DFT results

Fe12LaCsO20 (space group #196), transition: Néel by HSE06 fit to orders -> Curie–Weiss temperature Θ_CW from a spin-model fit to HSE06 energies of magnetic orders -1470 K
YSiF7 (space group #59) by r2SCAN+rVV10 -> volume 11 Å³/atom
Li2AgF6 (space group P42/mnm) by DFT-r2SCAN -> magnetic moment 0.0 Bohr magnetons per atom
Sn2ZnSb2 (space group #5) by r2SCAN+rVV10 -> volume 32 Å³/atom
RuPtCu2O5 (space group #65) by DFT-r2SCAN -> crystallographic density D_x 8.07 g/cc, cohesion energy 4.54 eV atom⁻¹, Fermi-level density of states 0.333 per eV per atom
FeCsSiO4 (space group #173) by DFT-r2SCAN -> magnetic moment 0.0 Bohr magnetons per atom
Mg3SbP (space group #12) by r2SCAN+rVV10 -> crystallographic density D_x 3.01 g/cc, E_hull (compound itself excluded from the hull) 14 meV per atom, cohesion energy 3.00 eV atom⁻¹
cobalt distannide (space group #140) by DFT-r2SCAN -> shear modulus G 67 GPa, E 165 GPa
InWBa3P4 (space group #182) by DFT-r2SCAN -> enthalpy of formation -0.7 eV atom⁻¹
Ru2Cu2O5 (space group #1) by DFT-r2SCAN -> theoretical energy gap 0.0 eV
Ga2Be4Ge3SiN10(010) surface (space group #5) by DFT-r2SCAN (remark: may be polar) -> surface energy σ 3.4 J m-2
Mo2ZrO5 (space group #1) by DFT-r2SCAN -> volume 12 Å³/atom